DFT results

trigonal ordered GaAs0.875P0.125 (P3m1), -1.6% biaxial strain in the (0001) plane | HSE06@PBE | theoretical bandgap 1.50 eV
MoSe2, sheet | PBEsol | ionization potential (IP) 5.36 eV
orthorhombic K2Zn3P2I2 (Ima2) | PBE | volume 30.3 Å^3/atom
cubic InC (Fm-3m), on the lattice of InN | PBE | density of states within about 0.2 eV of the Fermi energy 0.484 states/eV per atom | average Fermi velocity 8.176 10⁵ m/s
tetragonal Be8Mn4Pd (I4/mmm) | PBE | magnetization M 0.00 μB per atom
tetragonal Pb2ZrHfO6 (P4mm) | revTPSS | directionally averaged hole effective mass (harmonic mean) 0.551 m_e
orthorhombic MoIn4 (Immm) | PBEsol | magnetization M 0.23 μB per atom
triclinic Al5GaAs4Sb2 (P1), +2% biaxial strain in the (100) plane, other dimensions held | LDA | theoretical smallest direct gap 0.593 eV
trigonal CaMn2Sb2 (P-3m1), -1.6% biaxial strain in the (0001) plane | PBEsol (remark: doubtful) | density of states within about 0.2 eV of the Fermi energy 0.359 states/eV per atom
tetragonal Sc6GaC2Bi (P4/mmm), +3% uniaxial strain along [001] | PBEsol | volume 18.3 Å^3/atom
monoclinic SnSi3CGe3 (Cm), +3% biaxial strain in the (001) plane, other dimensions held | GFN1-xTB (tight binding) | strain energy 21.75 meV/atom | direction-averaged in-plane stress σ_ip (positive for tension) 5.302 GPa
tetragonal ordered Hf0.25Zr0.75O2 (P-4m2), +0.75% biaxial strain in the (100) plane | PBE | volume 11.6 Å^3/atom
HfSi5C6 (R3) | PBE | mass density 4.794 g/cm^3 | average nearest-neighbor distance 1.910 Å | cell parameter a 5.558 Å | cell length c 15.18 Å | average Hf-site bond length (4 nearest neighbors) 2.156 Å
AgTlI2 (I4/mcm), +1% biaxial strain in the (001) plane, other dimensions held | PBEsol | average nearest-neighbor distance 3.020 Å | shortest center-to-vertex distance in the I coordination polyhedron 2.832 Å | maximum distance from I to its first-shell neighbors 2.832 Å
monoclinic TaMo3S6Se2 (Pm), +1% biaxial strain in the (001) plane | GFN1-xTB (tight binding) | density of states within about 0.4 eV of the Fermi energy 0.342 states/eV per atom
orthorhombic Ta2WMo2 (Fmmm), -1.5% biaxial strain in the (001) plane | PBE | density of states within about 0.2 eV of the Fermi energy 0.529 states/eV per atom
MgCdS2 (R3m) | PBE | lowest q = 0 optical phonon frequency ν_opt (minus sign if imaginary) 36.95 1/cm | mean high-frequency relative permittivity 4.960 | orientationally averaged refractive index in the long-wavelength limit 2.227
orthorhombic Gd2LaAu4Al4 (Immm) | PBE+U | volume 22.1 Å^3/atom
TaVN2 (Pmm2), -3% uniaxial strain along [100], other dimensions held | PET-OMAD-S (machine-learned potential) | lowest q = 0 optical phonon frequency ν_opt (minus sign if imaginary) 243.5 1/cm
CdZn2S3 (I-4m2), +2% biaxial strain in the (001) plane | PBE | volume 22.4 Å^3/atom
monoclinic cadmium metastannate (CdSnO3) (Cm), +2% biaxial strain in the (100) plane | PBE | strain energy 9.095 meV/atom | direction-averaged in-plane stress σ_ip (positive for tension) 5.452 GPa
SiGe (F-43m), on the lattice of SiSn | r2SCAN | incompressibility 20 GPa
monoclinic Mg2Sc2AlGaO8 (Pm), +1.6% uniaxial strain along [100] | revPBE | electron effective mass 0.47 m_e
tetragonal LaZnPO (P4/nmm) | GW (G0W0 from PBE) | theoretical smallest direct gap 1.437 eV [lab value: band gap 1.5 eV (approximate)]